DFT results

[r2SCAN meta-GGA] titanium on the Al sublattice at the Σ3 (111)[1-10] symmetric tilt grain boundary in NiAl with the CsCl structure, with 1.76 solute atoms per square nanometre (remark: not checked against measurements): minimum E_seg with respect to an equivalent bulk NiAl site (negative if bound) = -0.36 eV